Computed values

GGA-PBEsol predicts that KMnTe2 (I-4m2, #119) has a lattice constant a of 4.265 Å, a lattice constant c of 13.80 Å, a density of 4.621 g/cm³, a mean distance to the nearest neighbour of 2.844 Å and a shortest distance between two atoms of 2.590 Å.
BLYP predicts that the (110) surface of Sc2NbZn (P4/mmm) (6.5 Å film) has a theoretical band gap of 0.00 eV.